DFT results

KNbO3/KTaO3 on SrSnO3(001) by a dielectric-dependent hybrid+SOC (remark: this method failed a lab check: barrier for electrons) -> ΔEc (KTaO3 relative to KNbO3) 0.646 eV
GaSb0.9375As0.0625/Ga0.875Al0.125Sb (substrate: GaSb(110)) by HSE06+SOC -> ΔEc (Ga0.875Al0.125Sb relative to GaSb0.9375As0.0625) 0.196 eV, ΔEv (GaSb0.9375As0.0625 relative to Ga0.875Al0.125Sb) 0.037 eV, calculated Eg(GaAs0.0625Sb0.9375) 0.481 eV, calculated Eg(Al0.125Ga0.875Sb) 0.714 eV
RuAl(110)/W5Si3-structured Mo5Si3(101) by r2SCAN+rVV10 -> reversible work per unit area to separate the interface into two free surfaces 4.27 J m-2, adhesion energy Wad (capped at twice the metal's surface energy) 4.27 J m-2, wetting angle 55 °, interface spacing 1.86 Å
CaAg(010) [Cmcm]/TiSi2(001) [Fddd] junction by r2SCAN+rVV10 -> work per unit area to separate the interface into two free surfaces 1.55 J m-2, shortest interatomic distance across the interface 2.67 Å, contact potential difference Φ(CaAg) − Φ(TiSi2) -1.05 eV